Calculated properties

Formula	Functional	Differential adsorption energy of atomic oxygen at the coverage reached [eV]	Adsorption energy averaged over all adsorbed O atoms [eV]
oxygen on Ru(0001), after 1000 L of O2 at 250 K	BEEF-vdW (VASP)	-1.30	-2.14
oxygen on W(110), after 30 L of O2 at 200 K	the mean of r2SCAN and BEEF-vdW	-3.38	-3.86
oxygen adsorbed on a single atomic layer of platinum on iridium (111) after a dose of 300 langmuir of O<sub>2</sub> at 250 kelvin	PET-MAD (a learned potential)	-1.02	-1.34
oxygen on a monolayer of Ru on Pt(111), after 24 L of O2 at 350 K	the mean of r2SCAN and BEEF-vdW	-2.27	-2.67